[r²SCAN] amorphous Ga-Zn oxide (Ga:Zn = 1:1), Zn atom (bonded to 4 O; 3.97 Å from the defect) at an O vacancy holding two H (charge +2; as one H on metal and a hydroxyl; the missing O was bonded to 2 Ga and 1 Zn; nearest metals Zn at 1.7 Å, Ga at 1.8 Å, Ga at 3.0 Å, Ga at 3.1 Å and Ga at 3.6 Å) (remark: not checked against measurements; a learned potential made the glass; includes a lasting rearrangement of the glass; without the cell's charged background, about 0.2 eV higher per unit of positive charge; with the core hole its sign may differ): Zn 1s BE shift (initial state only) vs. mean Zn BE of the defect-free film = 0.03 eV, change in the atom's initial-state Zn 1s binding energy on introducing the defect = 0.27 eV
[PBEsol] zinc blende gallium(III) phosphide, point defect He_i, lowest-energy state along the hop path (remark: not checked against measurements): triply degenerate eigenvalue of the elastic dipole tensor (q = 0, > 0 for dilatation of the crystal) = 2.2 eV
[r2SCAN+rVV10] single adatom of Mg at a step of type A (square microfacet) on Ni(111) (remark: this method missed its lab check on barriers): upper-terrace diffusion barrier (hopping) = 0.026 eV, E_a for hopping along the step foot = 0.158 eV, step-descent barrier by hopping, from the upper step edge = 0.545 eV, ΔE_ES for the hopping mechanism, E_TS(descent) − E_TS(terrace) = 0.518 eV, E_a for step descent by exchange (initial state at the upper step edge) = 0.919 eV, Ehrlich-Schwoebel (ES) barrier, exchange mechanism, as descent saddle minus terrace saddle = 0.893 eV
[RPBE//rev-vdW-DF2] reaction Si3H8* → SiH3SiH2* + SiH3* on Ru/Si-terminated CsCl-type RuSi(110) precovered with 2.1 tmm per nm², 0.97 nm² cell, tmm: trimethylenemethane (remark: an adsorbate has partly split; it may split as it lands; the barrier may be far too high, as the path may not begin at the reactant's lowest pose; the layer rearranges into a higher form than its reference, and a lower one may exist): transition-state energy relative to the adsorbed reactant = 1.63 eV
[r2SCAN+rVV10] Si(110) with all other surface sites terminated by H, reaction SnH3* + H* → SnH2* + H2(g) (elimination from an adsorbed fragment; the group's H leaves with the other site's H) at two bonded surface atoms (Si-SnH3 and Si-H), cell area 1.25 nm² (remark: the path's product lies well above the lowest): ZPVE correction to the reaction energy to the separated products = -0.14 eV
[r2SCAN+rVV10 on rev-vdW-DF2 geometries] Ge(111), with one H on each top Ge atom, ordered monolayer of the alkene C14H28 (Ge-H* + R-CH=CH2 → Ge-CH2CH2R*, R = dodecyl) (remark: this kind of calculation missed its lab check): energetically most favourable coverage on a per-molecule basis, of 3.61 and 4.81 = 4.81 molecules/nm²
[r2SCAN+rVV10] wz-GaN with a cation-site Fe concentration of 4.17%, zero stress, one Ga46Fe2N48 special quasirandom structure (SQS): effective coordination number of gallium = 4.0, mean bond length of gallium atoms = 1.944 angstrom, effective coordination number of iron = 4.0, mean bond length of iron atoms = 1.963 angstrom, effective coordination number of nitrogen = 4.0, mean bond length of nitrogen atoms = 1.945 angstrom
[rev-vdW-DF2] α-cristobalite SiO2(101) slab bearing 4.9 single silanols (≡Si-OH) per square nanometer of surface, band of the C-H stretch of CH bonded to two O (one mode per cell) at the reacting site after the step O-Ru(C5H5)* + HCOOH → O-Ru(O2CH)* + CpH (earlier: RuCp2 binds at O-H and loses Cp as CpH), 1.6 nm² surface cell (remark: such values missed their lab check in r2SCAN+rVV10; the product may have lower forms): vibrational frequency in the harmonic approximation = 3016 cm^-1
[r²SCAN] an O vacancy with added Cl near the interface of SiO2 on Si(001) (model 2), 0.8 Å into the Si from interface 1 (remark: one site in one model; a metastable level in HSE06; the passivant doesn't stay bonded at the defect; its rebonding leaves an atom further out short of a bond; its depth differs with its charge; the same calculation in HSE06 missed its lab check): energy of the +1/0 charge transition level above the valence-band maximum of silicon = 0.58 eV, energy of the 0/-1 charge transition level above the valence-band maximum of silicon = 0.27 eV
[r2SCAN + harmonic transition-state theory] Ga dangling bond back-bonded to three N atoms near the SiO2/GaN(1-100) interface, 0.7 Å into the GaN from interface 1, total charge +1, reaction: Ga-H + H on an anion → bare Ga + H2 (remark: one path at one site in one model; the H2 is bound to the site; only H's modes are counted, with one too many at the saddle; no tunnelling; not checked against measurements): forward kinetic isotope effect, k_H/k_D, at 125 °C = 1.5, forward kinetic isotope effect, k_H/k_D, at 400 °C = 1.2
[LAK ΔSCF on r2SCAN geometries] amorphous In-Ga oxide (In:Ga = 2:1), Ga atom (neighbours O at 1.86, 1.88, 1.91, 1.96 and 2.04 Å; nearest metal In at 2.99 Å; 1.99 Å from the defect) at an O vacancy (charge +2; the missing O was bonded to 2 In and 1 Ga; nearest metals Ga at 2.0 Å, In at 2.0 Å, In at 2.5 Å, In at 3.4 Å and In at 3.4 Å) (remark: not checked against measurements; a learned potential made the glass; without the cell's charged background, about 0.2 eV higher per unit of positive charge): gallium 2p core-level binding energy minus its mean value in the film without defects = -0.03 eV
[r²SCAN] amorphous form of Ga2O3, Ga atom (neighbours O at 1.85, 1.85 and 1.89 Å; H at 1.57 Å; nearest metal Ga at 2.97 Å; 1.57 Å from the defect) at interstitial H (charge -1; as H on metal; nearest metals Ga at 1.6 Å, Ga at 1.8 Å, Ga at 2.8 Å, Ga at 2.8 Å and Ga at 3.0 Å) (remark: not checked against measurements; a learned potential made the glass; usually not the lowest form at this charge; includes a lasting rearrangement of the glass; without the cell's charged background, about 0.2 eV higher per unit of positive charge; with the core hole its sign may differ): Ga 1s BE shift (initial state only) vs. mean Ga BE of the defect-free film = 0.05 eV, change in the atom's initial-state Ga 1s binding energy on introducing the defect = 0.06 eV